Compound; Symmetry; Case; Theory; Remark; Result
TaNb7N8; Fmm2; neutral Nb vacancy (site 1 of 4), 32-atom cell; DFT (r2SCAN); -; "average outward breathing displacement of the defect's nearest neighbours 0.097 Å; maximum host-atom displacement 0.144 Å"
delafossite CuRhO2; R-3m; (11-20) surface, 6.1 Å film; DFT (r2SCAN); -; surface formation energy 1.48 J m⁻²
Mn2B; I4/mcm; (101) surface, 8.0 Å film; BLYP; doubtful; electronic DOS in a window of about ±0.2 eV centered on the Fermi energy 1.269 states/eV per atom
Ag2CuSn; P21/m, monoclinic; (010) facet, 4.5 Å thick film; PET-OMAD-S (machine-learned potential); -; surface formation energy 0.83 J m⁻²
Sn3PbS4; Pm-3m, cubic; -; SevenNet-0 (machine-learned potential); -; "isotropic shear modulus μ (Hill approximation) 20.25 GPa; Young's modulus E in the Hill approximation 53.90 GPa; VRH Poisson's ratio 0.331; vL (polycrystal) 3.772 km/s; speed of sound (shear waves, polycrystal) 1.895 km/s; Debye characteristic temperature from elastic data 215.1 K"
Ta2Nb4N3; C2/m; -; DFT-PBE; -; E_form -0.95 eV per atom
TaSnSi8C10; Pm, monoclinic; -; DFT-PBE; -; E_form -0.01 eV per atom
VAl; P-6m2, hexagonal; neutral Vac_{V} center, calculated in a cell of 36 atoms; DFT-PBEsol; -; electronic DOS in a window of about ±0.4 eV centered on the Fermi energy 0.804 states/eV per atom
SnSi2C3; Imm2, orthorhombic; -; PET-MAD-S 1.6 (machine-learned potential); -; E_form 0.08 eV per atom
InTe; I4/mcm, tetragonal; (101) facet, 8.1 Å thick film; DFT-PBE; -; EA 4.02 eV
3R-WS2; R3m, rhombohedral; ultrathin sheet, number of layers: 3; PBE+D3(BJ); -; orientationally averaged effective hole mass (harmonic average) 0.686 m0
TiAu; -; (110)-cut slab, thickness ≈ 7 Å; DFT-PBEsol; -; magnetic moment 0.42 μB/atom
ordered Ge0.75Si0.25; P-6m2, hexagonal; neutral V_{Ge} center (site 2 of 3), Ge-rich limit, 32-atom supercell; PET-OMat-S (machine-learned potential); -; formation energy E_f 2.33 eV
NaSnN; P63mc, hexagonal; In_{Sn} center, 1 out of 8; DFT (r2SCAN); -; "cell length a 3.349 Å; lattice parameter c 10.85 Å; mean dopant-site bond length (CN = 3) 2.190 Å; relative change in volume per atom 0.829 %"
InAlGa2O6; Cm, monoclinic; -; DFT-PBE; -; average electron effective mass 0.25 m0
ordered Mg0.5Cd0.5Cl2; C2/m, monoclinic; -; PBE+D3(BJ); -; average electron effective mass 0.45 m0